DFT results

Cl-doped (10-11)[1-210] symmetric tilt GB in hcp Ru, Γ = 1/0.66 atoms/nm² | PBEsol (remark: only its sign in r2SCAN was checked against measurements) | change in Griffith work of interfacial separation per solute atom (Rice-Wang, negative if embrittling), solute kept at the site where cleavage finds it: -4.31 eV
Ru substituting for Ni at the Σ5 (310)[001] symmetric tilt grain boundary in CsCl-type NiAl, one solute atom per 0.78 nm² | r2SCAN (remark: not checked against measurements; the host has moments that may be an artifact) | change in Griffith work of interfacial separation per solute atom (Rice-Wang, negative if embrittling), solute kept at the site where cleavage finds it: 0.64 eV | change in work of separation per unit area (solute left in its as-cleaved position): 0.13 J/m2 | surface segregation energy from a substitutional site in bulk NiAl, solute left at its as-cleaved site (negative if bound): 0.24 eV
B20-structured CoSi(001) / TiN(111) (Ti-terminated) coincidence interface containing interstitial H, 1 solute per 1.15 nm², 6:15 surface unit cell match, twist angle 0°, TiN strain 1.5% and -2.4% | RPBE (remark: the same calculation in r2SCAN missed its lab check; an idealized interface, with no sites tried inside the TiN; the interface was relaxed in a higher electronic state; the conductor would break within itself first) | Δ(2γ_int) per solute atom in the Rice-Wang model, solute on the CoSi fracture surface (negative = embrittling): -0.08 eV
Fe at the Σ3 (111)[1-10] symmetric tilt grain boundary in bcc Mo, one solute atom per 0.69 nm² | RPBE (remark: only its sign in r2SCAN was checked against measurements) | ΔW_sep per solute atom (Rice-Wang), solute at the most stable site of either fracture surface, negative for embrittlement: 0.31 eV
fcc Rh Σ7 (321)[-111] symmetrical tilt boundary containing Mo, Γ = 1/0.81 atoms/nm² | RPBE (remark: only its sign in r2SCAN was checked against measurements) | ΔW_sep per solute atom (Rice-Wang), solute at the most stable site of either fracture surface, negative for embrittlement: -0.23 eV
B at the coincidence interface of Rh(111) with TiN(001), one solute atom per 1.00 nm², matched at 16:11 surface cells, rotated by 4.3°, TiN strained by 2.4% and -0.8% | PBEsol (remark: the same calculation in r2SCAN missed its lab check; an idealized interface, with no sites tried inside the TiN) | Rice-Wang change in work of separation per solute atom, solute on the Rh fracture surface (negative if embrittling): 0.87 eV
N at the Σ13 (431)[-111] symmetric tilt grain boundary in fcc Cu, one solute atom per 0.98 nm² | r2SCAN (remark: only its sign was checked against measurements) | ΔW_sep per solute atom (Rice-Wang), solute at the most stable site of either fracture surface, negative for embrittlement: -0.26 eV | segregation-induced change in ideal work of fracture per unit area, solute at its most stable site on either fracture surface: -0.04 J/m2
interstitial F at the WSi2(110)/TaN(0001) coincidence interface (tetragonal WSi2, Ta-terminated WC-type TaN), 1 solute per 0.71 nm², 4:9 surface unit cell match, twist angle 0.2°, TaN strain 3.1% and 2.3% | r2SCAN (remark: this method missed its lab check; an idealized interface, with no sites tried inside the TaN; the host has moments that may be an artifact; the conductor would break within itself first) | Δ(2γ_int) per solute atom in the Rice-Wang model, solute on the WSi2 fracture surface (negative = embrittling): -2.54 eV | ΔW_sep/A, solute on the WSi2 fracture surface: -0.57 J/m2
O interstitial at the Σ5 (210)[001] symmetric tilt grain boundary in CsCl-type RuAl, Γ = 1/1.19 atoms/nm² | PBEsol (remark: not checked against measurements) | change in Griffith work of interfacial separation per solute atom (Rice-Wang, negative if embrittling), solute kept at the site where cleavage finds it: -1.48 eV
C-doped coincidence interface between Ru(0001) and Ti(0001), A = 1.01 nm² per solute, coincidence lattice of 16:13 surface meshes, azimuthal rotation 13.9°, Ti strained by 2.2% and 2.2% | r2SCAN (remark: this method missed its lab check; an idealized interface, with no sites tried inside the Ti; a lower, rearranged form isn't counted; the conductor would break within itself first) | Rice-Wang change in work of separation per solute atom, solute on the Ru fracture surface (negative if embrittling): 0.35 eV | ΔW_sep per unit area, solute staying with the Ru slab on separation: 0.06 J/m2
S at the Ir(111)/3C-SiC(111) coincidence interface with Si-terminated SiC, 1 solute per 0.77 nm², 4:3 surface unit cell match, twist angle 30°, SiC strain 1.9% and 1.9% | r2SCAN (remark: this method missed its lab check; an idealized interface, with no sites tried inside the SiC; the conductor would break within itself first) | Rice-Wang change in work of separation per solute atom, solute on the Ir fracture surface (negative if embrittling): -3.79 eV | ΔW_sep per unit area, solute staying with the Ir slab on separation: -0.79 J/m2
interstitial B atom at the Ru(0001)/CoSi2(111) coincidence interface with Si termination on the CoSi2 side, A = 0.86 nm² per solute, coincidence lattice of 7:13 surface meshes, azimuthal rotation 5.2°, Ru strained by 2% and 2% | r2SCAN (remark: this method missed its lab check; an idealized interface, with no sites tried inside the Ru; the conductor would break within itself first) | Δ(2γ_int) per solute atom in the Rice-Wang model, solute on the CoSi2 fracture surface (negative = embrittling): 0.75 eV | ΔW_sep/A, solute on the CoSi2 fracture surface: 0.14 J/m2
titanium at the coincidence-site-lattice interface between iridium (111) and titanium-terminated TiN(111), 1 solute per 1.02 nm², 16:13 surface unit cell match, twist angle 13.9°, TiN strain 0.8% and 0.8% | PBEsol (remark: the same calculation in r2SCAN missed its lab check; an idealized interface, with no sites tried inside the TiN; the conductor would break within itself first) | Rice-Wang change in work of separation per solute atom, solute on the Ir fracture surface (negative if embrittling): -0.42 eV
B at the Σ7 (321)[-111] symmetric tilt grain boundary in fcc Ir, one solute atom per 0.83 nm² | RPBE (remark: only its sign in r2SCAN was checked against measurements) | ΔW_sep per solute atom (Rice-Wang), solute at the most stable site of either fracture surface, negative for embrittlement: -0.11 eV
interstitial H at the Σ5 (310)[001] symmetric tilt grain boundary in θ-CuAl2, Γ = 1/0.91 atoms/nm² | RPBE (remark: not checked against measurements) | ΔW_sep per solute atom (Rice-Wang), solute at the most stable site of either fracture surface, negative for embrittlement: -0.65 eV
C at the Cu(111)/TaN(0001) coincidence interface with Ta-terminated WC-type TaN, 1 solute per 0.66 nm², 4:3 surface unit cell match, twist angle 30°, TaN strain -0.6% and -0.6% | r2SCAN (remark: this method missed its lab check; an idealized interface, with no sites tried inside the TaN; the two sides sheared, so it depends on the coverage; the host has moments that may be an artifact; the conductor would break within itself first) | Rice-Wang change in work of separation per solute atom, solute on the Cu fracture surface (negative if embrittling): 1.74 eV | ΔW_sep per unit area, solute staying with the Cu slab on separation: 0.42 J/m2
Cl substituting for W at the (114)[1-10] symmetric tilt grain boundary in C11b WSi2, one solute atom per 0.82 nm² | PBEsol (remark: not checked against measurements) | ΔW_sep per solute atom (Rice-Wang), solute at the most stable site of either fracture surface, negative for embrittlement: -4.69 eV
P substituting for Al at the Σ3 (111)[1-10] symmetric tilt grain boundary in RhAl with the CsCl structure, Γ = 1/0.61 atoms/nm² | PBEsol (remark: not checked against measurements; the fracture surfaces are metastable) | ΔW_sep per solute atom (Rice-Wang), solute at the most stable site of either fracture surface, negative for embrittlement: -1.36 eV
interstitial H at the coincidence interface of C54 TiSi2(001) with bcc Ta(110), 1.18 nm² of interface per impurity atom, 6:15 surface cell coincidence, in-plane misorientation 10.7°, Ta slab strained by 1.6% and 0.2%, a axis shortest and c axis longest | r2SCAN (remark: this method missed its lab check; an idealized interface, with no sites tried inside the Ta; the conductor would break within itself first) | Δ(2γ_int) per solute atom in the Rice-Wang model, solute on the TiSi2 fracture surface (negative = embrittling): 0.19 eV | ΔW_sep/A, solute on the TiSi2 fracture surface: 0.03 J/m2
N at the coincidence interface of Mo(110) with bcc Ta(110), one solute atom per 0.63 nm², matched at 9:8 surface cells, rotated by 19.5°, Ta strained by 1.1% and 1.1% | RPBE (remark: the same calculation in r2SCAN missed its lab check; an idealized interface, with no sites tried inside the Ta; an atom of the conductor has entered the other material) | Rice-Wang change in work of separation per solute atom, solute on the Ta fracture surface (negative if embrittling): -1.70 eV
Sn at the coincidence interface of Mo(001) with TiN(001), one solute atom per 0.79 nm², matched at 8:9 surface cells, rotated by 45°, TiN strained by -0.7% and -0.7% | RPBE (remark: the same calculation in r2SCAN missed its lab check; an idealized interface, with no sites tried inside the TiN) | Rice-Wang change in work of separation per solute atom, solute on the Mo fracture surface (negative if embrittling): -1.63 eV
O at the Rh(111)/3C-SiC(111) coincidence interface with Si-terminated SiC, 1 solute per 0.75 nm², 4:3 surface unit cell match, twist angle 30°, SiC strain 0.7% and 0.7% | r2SCAN (remark: this method missed its lab check; an idealized interface, with no sites tried inside the SiC; the conductor would break within itself first; includes a transfer of charge that parted faces wouldn't have) | Δ(2γ_int) per solute atom in the Rice-Wang model, solute on the SiC fracture surface (negative = embrittling): -2.87 eV | ΔW_sep/A, solute on the SiC fracture surface: -0.61 J/m2
interstitial H at the coincidence interface of B20 CoSi(001) with two sheets of graphene, area per solute 0.77 nm², commensurate at 4:15 surface cells, twist angle of 15°, in-plane strains of 0.8% and -3% in the graphene | rev-vdW-DF2 (remark: the same calculation in r2SCAN missed its lab check; an idealized interface, with no sites tried inside the graphene; the interface was relaxed in a higher electronic state) | Δ(2γ_int) per solute atom in the Rice-Wang model, solute on the CoSi fracture surface (negative = embrittling): -0.16 eV
interfacial Co at coincident Ru(0001)/3C-SiC(111) (Si-terminated), 1 solute per 0.76 nm², 4:3 surface unit cell match, twist angle 30°, SiC strain 1.4% and 1.4% | RPBE (remark: the same calculation in r2SCAN missed its lab check; an idealized interface, with no sites tried inside the SiC; includes a transfer of charge that parted faces wouldn't have) | Δ(2γ_int) per solute atom in the Rice-Wang model, solute on the SiC fracture surface (negative = embrittling): 0.08 eV